step CH<sub>3</sub>OH* → CH<sub>3</sub>* + OH* on the (211) surface of iridium precovered with 1.6 (Cp) per nm², 1.82 nm² cell; optB88-vdW//rev-vdW-DF2 (remark: the same calculation in rev-vdW-DF2 missed its lab check on clean surfaces' barriers); forward barrier E<sub>a</sub>,fwd, referenced to the adsorbed reactant 1.49 eV; E<sub>a</sub> of the reverse step, with the products adsorbed apart as the reference 2.50 eV; transition-state energy relative to the gas-phase reactant 0.67 eV
conversion of adsorbed Ru(acac)2(CO)<sub>2</sub> into adsorbed Ru(CH<sub>3</sub>C(O)CHC(CH<sub>2</sub>)O)(acac)(CO)<sub>2</sub> plus adsorbed H on Ru(10-15) covered beforehand with 5.9 Al per nm², 1.69 nm² cell, acac: acetylacetonate; rev-vdW-DF2 (remark: this method missed its lab check on clean surfaces' barriers); forward barrier E<sub>a</sub>,fwd, referenced to the adsorbed reactant 0.57 eV; transition-state energy relative to the gas-phase reactant -3.96 eV
CNH(a) → NH(a) + C(a) on the platinum (111) surface; r2SCAN+rVV10//rev-vdW-DF2 (remark: the same calculation in rev-vdW-DF2 missed its lab check; the saddle has no imaginary mode on a rigid slab; a much lower path may exist); forward barrier E<sub>a</sub>,fwd, referenced to the adsorbed reactant 1.63 eV
the reaction CH3OH* → CH3* + OH* on Rh(111) precovered with 3.0 CH2CHCH2 per nm², 1.01 nm² cell; optB88-vdW//rev-vdW-DF2 (remark: the same calculation in rev-vdW-DF2 missed its lab check on clean surfaces' barriers; a lower path, on which other bonds change too, may exist); forward barrier E<sub>a</sub>,fwd, referenced to the adsorbed reactant 1.95 eV; E<sub>a</sub> of the reverse step, with the products adsorbed apart as the reference 2.09 eV; transition-state energy relative to the gas-phase reactant 1.41 eV